| compound | symmetry | method | remark | formation enthalpy [eV per atom] |
|---|---|---|---|---|
| Co2P2SeS | P2_1 | optPBE-vdW | - | -0.51 |
| SnWS2Se2 | P-6m2 | SCAN+rVV10 | - | -0.31 |
| Ag2HgZrS2TeSe | P1 | GGA-PBEsol | - | -0.46 |
| Eu4SeTe3 | R-3m | GGA-PBEsol | - | -1.80 |
| HfNbSn | I4mm | r²SCAN | - | -0.25 |
| InGaSSe2 | Cc | SevenNet-l3i5 (machine-learned potential) | - | -0.55 |
| Zr2Pt2GaAs | I-42d | r2SCAN+rVV10 | - | -1.12 |
| SrGe2Bi | P4/mmm | r²SCAN | - | -0.17 |
| Sc2Mn2Ni3Ru | Fmmm | GGA-PBEsol | - | -0.21 |
| Hf3ZrPb8 | Cm | PET-OMAD-S (machine-learned potential) | - | 0.04 |
| GaAl3N3Sb | P3m1 | LAK | doubtful: it includes the strain energy of another functional's geometry | -0.99 |
| BaAl2AuZn | I4mm | HSE | doubtful: it includes the strain energy of another functional's geometry | -0.43 |
| Li2Cd2PSb | R3m | HSE | doubtful: it includes the strain energy of another functional's geometry | -0.47 |
| Y2Sc6O | Fm-3m | LDA | doubtful: it includes the strain energy of another functional's geometry | -0.71 |
| YSc2In3Se6 | C2/m | r²SCAN | - | -1.41 |
| Pt3Pd3Ge2Si | Amm2 | OFR2 | - | -0.52 |
| Zr2NbN3 | Immm | LDA | doubtful: it includes the strain energy of another functional's geometry | -1.90 |
| Ba4Pd4TeSe3 | Imm2 | GGA-PBEsol | - | -1.25 |
| Sc2HfCu | P4/mmm | PET-OMat-S (machine-learned potential) | - | -0.11 |
| tantalum tetraboride | P6_3/mmc | GGA-PBEsol | - | -0.26 |
| VNbCSn | P-6m2 | MS-B86bl | - | -0.44 |
| CsIBr6 | R-3m | GGA-PBEsol | - | -0.66 |
| Cu2ZrSeS2 | Cm | AM05 | doubtful: it includes the strain energy of another functional's geometry | -0.81 |
| SrH2PbO2BrCl | Cm | RPA@r2SCAN | - | -1.75 |
| Ta2NbVS8 | Pmm2 | r2SCAN+D3(BJ) | - | -1.24 |
| Cu2HgGeS2Te2 | Fmm2 | LAK | doubtful: it includes the strain energy of another functional's geometry | -0.21 |
| Hf2VSe4Te2 | P3m1 | GGA-PBEsol | doubtful: it includes the strain energy of another functional's geometry | -0.92 |
| MgCdZn2S4 | P-42m | PET-OMAD-S (machine-learned potential) | - | -0.91 |
| Pd4ZnCuAl2 | Cmmm | HSE | - | -0.83 |
| HfTiSn2S4Se4 | P1 | r²SCAN | doubtful: it includes the strain energy of another functional's geometry | -0.94 |
| Ga4GeAs2Se | I-42m | SevenNet-0 (machine-learned potential) | - | -0.31 |
| Sr2ZnO2Br2 | C2/m | AM05 | - | -2.37 |